DFT (PBEsol) predicts that Ru<sub>3</sub>Cu<sub>2</sub>Ag (P3m1, No. 156) (remark: without LO-TO splitting) has a maximum zone-center phonon frequency (no LO-TO splitting) of 273 1/cm.
r2SCAN meta-GGA predicts that AlBP2 (Pmn21) (+1.6% uniaxial strain along [001]) has a lattice parameter along the a axis of 3.468 Å, a length of lattice vector b of 6.295 Å, a cell parameter along the c axis of 5.825 Å, a ρ of 2.604 g cm⁻³, an average distance from each atom to its closest neighbor of 2.083 Å and a shortest bond length from P to its first coordination sphere of 1.975 Å.
DFT (PBEsol) predicts that K<sub>2</sub>TlAsF<sub>6</sub> (R3, No. 146) has a formation energy per atom of -2.30 eV atom⁻¹.
GFN1-xTB (tight binding) predicts that Ga<sub>3</sub>AlAs<sub>4</sub> (R3m, No. 160) has a lowest optical-branch frequency at the BZ center (negative for an imaginary mode) of 39.37 1/cm.
r²SCAN+D3(BJ) gives GaSnSe<sub>3</sub> (P-31m, No. 162) (under biaxial strain of +1.5% in the (0001) plane) a lowest optical-branch frequency at the BZ center (negative for an imaginary mode) of 39.94 1/cm.
BLYP predicts that BaSrF2 (R-3m) (+1.5% biaxial strain in the (0001) plane) (remark: without LO-TO splitting) has a maximum zone-center phonon frequency (no LO-TO splitting) of 274 1/cm.
PET-OMat-S (machine-learned potential) gives CdHgSeTe (P3m1, No. 156) a lowest optical-branch frequency at the BZ center (negative for an imaginary mode) of 20.12 1/cm.
optB86b-vdW gives zinc pyroarsenate (Zn<sub>2</sub>As<sub>2</sub>O<sub>7</sub>) (C2/m, No. 12) (using the Mn<sub>2</sub>As<sub>2</sub>O<sub>7</sub> cell parameters) a calculated E<sub>g</sub> (direct) of 2.162 eV.
rVV10 gives CaGeI<sub>4</sub> (C2/m, No. 12) a formation energy per atom of -1.36 eV atom⁻¹.
HSE06 hybrid DFT predicts that CaCd<sub>2</sub>Ag<sub>2</sub> (I4/mmm, No. 139) (remark: doubtful: it includes the strain energy of another functional's geometry) has a formation energy per atom of -0.14 eV atom⁻¹.
DFT (PBEsol) gives MgBe<sub>4</sub>S<sub>2</sub>Se<sub>3</sub> (R3m, No. 160) a mean atomic volume of 17.4 Å³/atom.
r²SCAN-L gives rubidium hexachlorotitanate(IV) (Rb<sub>2</sub>TiCl<sub>6</sub>) (P-3m1, No. 164) a formation energy per atom of -2.03 eV atom⁻¹. In experiments on Rb2TiCl6 (Fm-3m), the formation enthalpy is -1767 kJ/mol.
DFT (PBEsol) gives In2C3N6 (C2/m) (on the lattice of Y2C3N6) a lowest optical-branch frequency at the BZ center (negative for an imaginary mode) of -145.2 1/cm.
WC gives PdNi<sub>3</sub>Ge<sub>2</sub> (P4mm, No. 99) a near-Fermi-level density of states (DOS, window half-width ≈ 0.2 eV) of 0.211 states/eV per atom.
r2SCAN meta-GGA predicts that AgCuIn2Se4 (I-4) (at 4 GPa) has a lattice parameter along the a axis of 5.819 Å, a cell parameter along the c axis of 11.67 Å, a ρ of 6.026 g cm⁻³ and an average distance from each atom to its closest neighbor of 2.448 Å.
r2SCAN meta-GGA gives Cu<sub>6</sub>SnTeSe<sub>4</sub>S<sub>4</sub> (Imm2, No. 44) a ρ of 5.302 g cm⁻³, an average distance from each atom to its closest neighbor of 2.341 Å, a lattice parameter along the a axis of 7.758 Å, a length of lattice vector b of 7.856 Å, a cell parameter along the c axis of 11.01 Å and a mean distance between the tellurium site and the 10 closest atoms of 2.764 Å.
HSE06 hybrid DFT predicts that Sr<sub>2</sub>ZrPdO<sub>6</sub> (Fm-3m, No. 225) has a calculated bandgap of 3.20 eV.
r2SCAN meta-GGA gives HfFe<sub>5</sub> (F-43m, No. 216) (P = 7.5 GPa) (remark: without LO-TO splitting) a maximum zone-center phonon frequency (no LO-TO splitting) of 439 1/cm.
HSE06 hybrid DFT predicts that Mg6SnAl (P4/mmm) (on the lattice of Mg6GaAl) (remark: doubtful: the k-mesh, or the interpolation on it, may be too coarse) has a near-Fermi-level density of states (DOS, window half-width ≈ 0.2 eV) of 0.339 states/eV per atom.
r²SCAN+rVV10+SOC gives Sn<sub>3</sub>Pb<sub>2</sub>S<sub>2</sub>Se<sub>3</sub> (Imm2, No. 44) (remark: doubtful: it includes the strain energy of another functional's geometry) a formation energy per atom of -0.50 eV atom⁻¹.
r2SCAN meta-GGA predicts that Hf<sub>3</sub>ScTi<sub>4</sub>Sb<sub>4</sub> (I4mm, No. 107) has a near-Fermi-level density of states (DOS, window half-width ≈ 0.4 eV) of 0.607 states/eV per atom.
r2SCAN meta-GGA predicts that rock salt strontium monoxide has a calculated bandgap of 3.82 eV. In experiments on it, the band gap is 5.9 eV (rock-salt).
PET-OMat-S (machine-learned potential) gives PdPt<sub>5</sub>Cu<sub>2</sub> (I4/mmm, No. 139) an isotropic aggregate V<sub>S</sub> of 1.885 km/s and a Debye temperature (elastic) of 258.4 K.
PET-OMAD-S (machine-learned potential) gives Cu3InRh2O6 (C2/m) an isotropic aggregate V<sub>S</sub> of 2.351 km/s and a Debye temperature (elastic) of 343.8 K.
DD-r²SCANH gives HfNb3S6 (R-3) a calculated E<sub>g</sub> (direct) of 1.098 eV.
SCAN predicts that Mg<sub>2</sub>RuIn (Imm2, No. 44) (remark: doubtful: it includes the strain energy of another functional's geometry) has a formation energy per atom of -0.20 eV atom⁻¹.
HSEsol+SOC predicts that Mg<sub>2</sub>Cd<sub>2</sub>HgTe<sub>5</sub> (R3m, No. 160) (under biaxial strain of -3.6% in the (0001) plane) has a mean atomic volume of 32.1 Å³/atom.
rVV10 predicts that WTe3Se8 (R-3m) has a formation energy per atom of -0.01 eV atom⁻¹.
DD-PBE0 predicts that K<sub>2</sub>MgSnS<sub>4</sub> (I-42m, No. 121) (using the K<sub>2</sub>MgGeS<sub>4</sub> cell parameters) has a calculated bandgap of 4.41 eV.
SevenNet-l3i5 (machine-learned potential) gives ZrAuCu<sub>4</sub> (P6/mmm, No. 191) a Hill shear modulus of 32.73 GPa, a modulus of elasticity (Hill average) of 90.01 GPa, a C11 of 184.8 GPa, a C12 of 109.5 GPa, a C13 of 81.45 GPa and a C33 of 169.8 GPa.
HSE06 hybrid DFT predicts that FrPdH (Cmcm) (remark: without LO-TO splitting) has a maximum zone-center phonon frequency (no LO-TO splitting) of 1557 1/cm.
PBEsol+DMFT predicts that WMoSSe<sub>3</sub> (P3m1, No. 156) has a highest long-lived on-site d-electron moment in the paramagnetic (PM) phase of 0.094 μB and a maximum instantaneous local moment of a d shell of 1.744 μB.